We ran PBEsol on a (100)-oriented Ta3Ga2 surface (P4/mbm) (6.9 Å thick) and found that its average nearest-neighbour interatomic distance is 2.608 angstrom, its film thickness (nucleus to nucleus) is 5.659 angstrom and its shortest interatomic contact is 2.572 angstrom.

We ran HSE03 on the (001) surface of alpha-cristobalite GeO2 (P41212) (7.3 Å film) and found that its computed direct gap E_g,dir is 3.498 eV. In the lab, bulk GeO2 (rutile, P42/mnm) shows an optical gap of 5.35 eV (direct-allowed transition).

When a (001)-oriented Al2Si2O7 surface (C2/c) (4.4 Å thick) is calculated with SevenNet-0 (machine-learned potential), the surface energy σ is 1.34 J m⁻².

When an atomically thin sheet of TiSn2Se6 (C2/m) (thickness 1 layer) is calculated with PBE+D3(BJ), the energy of cleavage is 0.41 J m⁻².